Crystal  Space group  System  Method  Remark  Result
otherwise H-covered Si(110)  -  reaction I* + H* → HI(g) (recombinative desorption) at two top atoms that face each other across a trough (Si-I and Ge-H), 1.25 nm² cell  RPBE//r2SCAN+rVV10  r2SCAN+rVV10 missed its lab check on barriers; no saddle was found  energy barrier 2.24 eV
cubic diamond (C)  -  Ge$_{\mathrm{C}}$–C$_{\mathrm{i}}$, Cs-symmetric defect, net charge -1  HSE06 at r2SCAN's lattice  the defect has a further local mode, which wasn't calculated  d$_{min}$(C–C) at the defect 1.326 angstrom
amorphous oxide of In and Zn in the atomic ratio 2:1  -  In atom (with a share of the trapped electrons; neighbours O at 2.10, 2.15, 2.21 and 2.58 Å; H at 2.30 Å; nearest metal In at 2.87 Å; 1.75 Å from the defect) at an O vacancy holding one H (charge -1; as H on metal; the missing O was bonded to 3 In; nearest metals In at 1.8 Å, In at 2.1 Å, In at 2.7 Å, In at 3.5 Å and In at 3.6 Å)  r2SCAN  such values missed their lab check, which had only other elements; a learned potential made the glass; it may ionize in a larger cell; metals trap two of the electrons, and in HSE06 such forms are almost never as stable as charge +1  QCC C_Q for In-115 -208 MHz; EFG asymmetry parameter η 0.59
near-interface Si dangling bond backed by three O, SiO$_2$ on Si$_{0.75}$Ge$_{0.25}$(110) strained to Si  -  4.3 Å into the amorphous SiO2 from interface 2, total charge 0, reaction: Si-H + HF → Si-F + H2  RPBE  one path at one site in one model; the products have a lower arrangement; not checked against measurements  E$_a$,rev 2.28 eV; reaction energy, ΔE -0.68 eV
the aqueous cleavage of the Si-Si bond of Si(SiH3)3-SiH3 (a cluster model of silicon) by water (helped by H3PO4)  -  3 further explicit waters, etchant at 1 mol/L, an alternative to the lowest path found, direct path with no adduct  LC-ωPBE-D3(BJ)/SMD//B3LYP-D4  this method missed its lab check  Gibbs energy of activation at 25 °C taken as the largest increase from the reactants or any preceding minimum 194.3 kJ/mol
the reaction CoCp(CO)2* → Co(cyclo[CCHCHCHCH])(CO)2* + H* on Co/Si-terminated CoSi(100) precovered with 2.6 N(CH3)2 per nm²  -  1.56 nm² cell  harmonic transition-state theory on RPBE//rev-vdW-DF2  an adsorbed state may be short-lived; may be too fast, as any rise to the separated fragments isn't counted; the reactant is unbound in this method, so this means little  log10 of the forward rate constant in s⁻¹ at 200 °C 7.3; log10 of the forward rate constant in s⁻¹ at 300 °C 8.2; log10 of the forward rate constant in s⁻¹ at 400 °C 8.9
m-ZrO$_2$($\bar{1}$11) fluorinated to 18.0 F per nm²  -  reaction Zr* + 4 F* + 3 Si(CH3)3(OCH3)(g) → Zr vacancy + ZrF(OCH3)3(g) + 3 SiF(CH3)3(g) at a top Zr atom (originally bonded to 6 F; already out on the surface, 6.4 Å from its lattice site), rebuilt surface structure, A$_{cell}$ = 1.33 nm²  r2SCAN+rVV10  this method missed its lab check on which materials etch; the surface has many rebuilt forms, and lower ones may exist; the surface is metastable, as it has a lower form  net reaction energy per atom removed 2.25 eV
polar o-ZrO$_2$ co-doped with cation-site La (6.25%) and anion-site F (3.12%)  -  σ = 0, Zr$_{30}$La$_2$O$_{62}$F$_2$ SQS (one configuration), homogeneous P reversal through Pbcm, O anions traversing the metal planes  r2SCAN+rVV10  this method missed its lab check; real films switch at far lower fields  ideal coercive field from the steepest point of the switching energy profile, forward 14.1 MV/cm; backward-switching intrinsic E$_c$, from the steepest gradient of the energy–polarization path 13.4 MV/cm
cubic GaAs  F$\bar{4}$3m  Te replacing As at a full screw dislocation, Burgers vector 1/2⟨110⟩, line along ⟨110⟩, core structure: glide set, reconstructed with a double period, one defect per 16.0 Å of line  r2SCAN  this method missed its lab check in Si  E$_b$ to the dislocation (E$_b$ > 0 attractive), E$_F$ − E$_{VBM}$ = 0.14 eV 0.35 eV; E$_b$ to the dislocation (E$_b$ > 0 attractive), E$_F$ − E$_{VBM}$ = 0.79 eV 0.72 eV
TiN(100) (clean surface)  -  C atom (in C4H10AlO; bonded to 3 H and Al) of the adsorbed product of the step AlMe2(OiPr) → AlMe(OiPr)* + Me*, adsorbed at an areal density of 0.86/nm²  RPBE ΔSCF on r2SCAN+rVV10 geometries  not checked against measurements; the program warned about the relaxation's electronic state; the product may have lower forms; the hole is probably overscreened in this small cell  C 1s core-level shift vs. C bonded to 3 H and Al in gaseous AlMe2(OiPr) (adsorbate-free surface work function added) -2.21 eV
SrO-terminated, hydroxylated and reconstructed tetragonal SrTiO$_3$(001) surface with two-Sr-bridging OH and lattice OH, after exchanging 5.0 OH per nm² for Br  -  A = 1.21 nm² per surface cell  r2SCAN+rVV10  a rebuilt layer, which a real surface needn't reach  q_Sr from Bader analysis before modification, averaged over surface Sr that will bond to 2 added Br 1.63 e; avg. Bader partial charge, surface Sr carrying 2 added Br, after modification 1.61 e; mean Sr–O back-bond length before modification, for back bonds that stay intact, surface Sr bonded to 2 of the added Br 2.625 angstrom; mean bond distance from surface Sr carrying 2 added Br to its back-bonded O neighbours, intact bonds, after modification 2.644 angstrom
cubic OsAl  Pm$\bar{3}$m  vacancy-mediated migration of calcium, replacing aluminum, with an aluminum-site vacancy as its partner  RPBE on r2SCAN geometries  the same calculation in r2SCAN missed its lab check; an upper bound  E$_a$ for diffusion at constant c$_v$ 3.35 eV
adsorbed HF on the Al/Cu-terminated (001) facet of the η2 phase of CuAl (lattice parameters a > c > b)  -  -  rev-vdW-DF2  this method missed its lab check  binding energy to the surface (negative if bound) -0.42 eV
short-circuited CoSi$_2$/o-Hf$_{0.5}$Zr$_{0.5}$O$_2$/CoSi$_2$ heterostructure (polar Pca2_1 phase, Si-terminated electrodes, all layers (001)-oriented)  -  single-domain ordered alloy with 10 cation layers, abrupt contacts to fluorite-type CoSi$_2$ strained to the film's lattice, zero of polarization at cubic fluorite  PBEsol on r2SCAN+rVV10 geometries  the same calculation in r2SCAN+rVV10 missed its lab check; the electrode is strained by up to 5.1%; includes any change in the interface's bonding  Δφ$_{Bn}$ on switching P from pointing toward the electrode to pointing away from it -0.03 eV
m-HfO$_2$  -  Sn$_{\mathrm{Hf}}$–W$_{\mathrm{Hf}}$, lowest-energy structure taken separately for each charge  DD-r2SCAN  not checked against measurements  lowest eigenvalue of the elastic dipole tensor in charge state +2, with the Fermi level at the VBM (positive for lattice expansion) -13.6 eV; median eigenvalue of P$_{ij}$ for q = +2 and E$_F$ = E$_v$ (positive = lattice expansion) -6.9 eV; most positive principal value of the elastic dipole tensor for charge state +2, Fermi level pinned at the VBM (positive for an expansive defect) 1.5 eV
CH4 adsorbed on Si(100)-(2×1), with one Br on each dimer atom  -  coverage 0.85 per nm², intact  r2SCAN+rVV10  -  d$_{min}$(H_ads···Br_surf), nonbonded 3.15 angstrom; largest Δd(C-H) on adsorption 0.001 angstrom
AlN  -  Mo$_{\mathrm{Al}}$ defect, charge 0, spin 1/2, about Cs symmetry, nucleus: N with 3 Al at 1.87 Å and 1 Mo at 2.22 Å, 2.22 Å from the atom with the most spin  r2SCAN on HSE06 geometries  the ground state is unsure; in a test radical the isotropic part was over 25% off the all-electron value  ¹⁴N isotropic hyperfine coupling constant -0.84 MHz; dipolar hyperfine coupling T of ¹⁴N (A∥ = A$_{iso}$ + 2T) 1.35 MHz
single Al atom adsorbed at the B step edge (triangular microfacet) of Mg(0001)  -  -  r2SCAN+rVV10  this method missed its lab check on barriers; the adatom is metastable, as it's lower once it enters or rearranges the surface  terrace hopping barrier, upper terrace 0.015 eV; activation energy for adatom hopping along the foot of the step 0.257 eV; E$_a$ for step descent by hopping (initial state at the upper step edge) 0.386 eV; Ehrlich–Schwoebel barrier for hopping (step-descent saddle energy minus terrace saddle energy) 0.371 eV; activation energy for step descent via the exchange mechanism, starting at the upper edge 0.003 eV; ES barrier for descent by exchange, E$_{saddle}$(step) − E$_{saddle}$(terrace) -0.013 eV
oxygen vacancy near the Si$_2$N$_2$O/Si(001) interface  -  0.3 Å into the a-Si$_2$N$_2$O layer from interface 1, bonded to 2 Si, E$_F$ at E$_V$(Si), reference: O$_2$ molecules  r2SCAN  one site in one model; includes a wider rearrangement of the stack; not checked against measurements  ΔE$_f$, charge state 0 5.22 eV
Si(110)/SiO$_2$ system  -  Si dangling bond (backed by three Si, a centre of the Pb family) near the interface, 0.9 Å into the Si from interface 1, total charge 0, reaction: Si• + NH3 → Si-NH2 + H  HISS  one path at one site in one model; the bonds that change differ from those named; the released atom ends up bonded, not free; the products have a lower arrangement; not checked against measurements  E$_a$,rev 0.46 eV
the reaction CH3CNCH2* → CH3CN* + CH2* on Ni/Si-terminated NiSi(010) (axes b < a < c)  -  -  r2SCAN+rVV10//rev-vdW-DF2  not checked against measurements  reaction energy with each species adsorbed separately -0.59 eV
amorphous indium gallium zinc oxide with an atomic ratio of In:Ga:Zn = 2:3:1  -  O atom (bonded to 1 In and 2 Ga at 1.85 to 2.14 Å), quenched sample no. 5, free of defects  HSE06 on r2SCAN geometries  such values missed their lab check; a learned potential made the glass  ¹⁷O QCC (C_Q) 4.49 MHz
an N vacancy with added Cl near the interface of Si3N4 on Si(001)  -  0.1 Å into the Si from interface 1  HISS  one site in one model; the defect moves or rebonds away from this site; includes a wider rearrangement of the stack; not checked against measurements  binding energy of Cl relative to a free Cl atom (positive if bound), charge state 0 before and after binding 3.87 eV; chlorine binding energy referenced to the free atom for a Fermi level in the middle of the silicon band gap (positive when bound) 3.87 eV; E$_b$ vs. free Cl atom (E$_F$ = E$_C$ of Si, positive if bound) 3.64 eV
reaction Mo((CH3)3CN)2Cl2* → Mo((CH3)3CN)2Cl* + Cl* on Mo(110) precovered with 9.1 NH per nm²  -  lateral cell area: 1.75 nm²  RPBE//rev-vdW-DF2  the layer has a lower arrangement that the search missed; the barrier may be far too high, as the path may not begin at the reactant's lowest pose; no saddle was found on the path  maximum energy along the proposed reaction path, relative to the gas-phase reactant 0.79 eV
gaseous InCl2(hfac)  -  name: dichloro(hexafluoroacetylacetonato)indium  ωB97M-V//ωB97X-D3(BJ)  -  cation energy change on optimisation from the neutral molecule's geometry -0.67 eV; energy change of the anion on relaxation from the neutral geometry -0.58 eV
bulk LaCl3  P63/m  etch reaction LaCl3(s) + 2 NMe3(g) → LaCl3(NMe3)2(g)  r2SCAN+rVV10  -  net reaction energy per atom removed 0.81 eV
amorphous In-Ga-Zn oxide (In:Ga:Zn = 1:1:4)  -  O atom (bonded to 4 Zn; 3.94 Å from the defect) at interstitial H (charge -1; as a hydroxyl; nearest metals Zn at 2.3 Å, Zn at 2.7 Å, Zn at 2.7 Å, Ga at 2.8 Å and In at 2.8 Å)  r2SCAN  such values missed their lab check; a learned potential made the glass; metals trap two of the electrons, and in HSE06 such forms are almost never as stable as charge +1; includes a lasting rearrangement of the glass  ¹⁷O QCC (C_Q) -1.07 MHz; EFG asymmetry parameter η 0.53
wurtzite GaN  P63mc  Ca on Ga's site next to interstitial Ga, charge 0, atom: Ca with 4 N at 2.21 to 2.26 Å, part of the defect  PBEsol ΔSCF on r2SCAN geometries  such values missed their lab check, which had only other elements  Ca 2p XPS chemical shift vs. Ca on the Ga site (q = -1) 0.68 eV
reaction H2* + I* → HI* + H* on Al-terminated Al3Ta(110) precovered with 6.5 I per nm²  -  lateral cell area: 1.4 nm²  harmonic transition-state theory on RPBE//rev-vdW-DF2  the layer rearranges into a higher form than its reference, and a lower one may exist; an adsorbed state may be short-lived; the layer has a lower arrangement that the search missed; only an estimate, as no saddle converged  log10 k$_{fwd}$ (s⁻¹ per site, unit coverages) at 200 °C -1.1; log10 k$_{fwd}$ (s⁻¹ per site, unit coverages) at 300 °C 0.8; log10 k$_{fwd}$ (s⁻¹ per site, unit coverages) at 400 °C 2.1
[AsO$_2$(HPO$_4$)(OH)]²⁻(aq)  -  tetrahedral, singlet, ligand bound by 1 phosphoryl O, protonated at phosphoryl O; ligand, in any protonation state: phosphate  ωB97M-V/SMD//B3LYP-D4 with no outer waters  -  As charge in Knizia's intrinsic atomic orbital scheme 2.11 e; sum of IAO partial charges over the atoms of the HPO$_4$ ligand -1.50 e; OH ligand charge (IAO) -0.48 e; ⟨q$_{IAO}$(O$_{oxo}$)⟩ -1.06 e; partial charge on the most positive H atom from intrinsic atomic orbital analysis 0.395 e
zinc-blende SiC  -  Zn$_{\mathrm{Si}}$ defect, spin magnetic moments of 3 and 2 μB in charge states +1 and 0, respectively  HISS  -  generalized coordinate change ΔQ, charge states +1/0 1.22 amu^½ Å; maximum ionic displacement between the +1 and 0 charge states 0.12 angstrom
reaction TiCpCl3* → Ti(cyclo[CCHCHCHCH])Cl3* + H* on Al-terminated γ-TiAl(110) precovered with 7.3 Cl per nm²  -  lateral cell area: 1.37 nm²  harmonic transition-state theory on rev-vdW-DF2  this method missed its lab check on clean surfaces' barriers; the surface itself rearranges; counts from the reactant's rearranged layer; the top may be too high, as its layer is in a higher form than the reactant's; the search may have missed a lower arrangement of the layer; may include a further rebuilding of the surface; the layer is metastable; any barrier to entering the layer is left out; may be too fast, as any rise to the separated fragments isn't counted  base-10 logarithm of the reaction probability per incident gas molecule at 300 °C, if not blocked by the layer -6.0